We ran r2SCAN meta-GGA on Mo₃Ni in Pm3̄n, no. 223 and found that its energy of formation is 0.06 eV per atom.